Simulation summary

| formula | space group | system | theory | remark | isotropic hyperfine interaction with the ²⁹Si nucleus [MHz] | ²⁹Si anisotropic HFCC A_aniso (A∥ = A_iso + 2A_aniso) [MHz] |
|---|---|---|---|---|---|---|
| 4H-CSi | P63mc | fluorine-scandium pair (F_C–Sc_Si), 4H polytype, charge +1, spin 1/2, on the hexagonal site of C and the quasi-cubic site of Si, about Cs symmetry, nucleus: Si with 3 C at 1.85 to 1.86 Å, with the most spin | HSE06 | the isotropic part lacks core polarization | -197 | -59.3 |
| Si-I | - | chlorine in an interstitial position (Cl_i), charge 0, spin 1/2, about C2 symmetry, nucleus: Si with 4 Si at 2.35 to 2.36 Å, 4.46 Å from the atom with the most spin, mean of 2 alike | PBEsol on HSE06 geometries | the cell is far too small for this state; sensitive to the k-mesh; rough, as it's sensitive to the k-mesh; the isotropic part lacks core polarization | -14.8 | -0.30 |
| zinc-blende Si0.5Ge0.5 | - | gallium-hydrogen pair (Ga_Si–H_i), an ordered alloy, charge -1, spin 1/2, about Cs symmetry, nucleus: Si with 4 Ge at 2.38 to 2.40 Å, 8.23 Å from the atom with the most spin | PBEsol on HSE06 geometries | this charge is never the stable one; probably depends on the cell's size; the isotropic part lacks core polarization | -13.6 | -0.62 |
| wurtzite AlN | P63mc | hafnium-silicon pair (Hf_Al–Si_Al), charge +1, spin 1/2, about C1 symmetry, nucleus: Si with 4 N at 1.73 to 1.78 Å, part of the defect, 3.25 Å from the atom with the most spin | PBEsol on HSE06 geometries | sensitive to the k-mesh; the isotropic part lacks core polarization | -92.3 | -2.42 |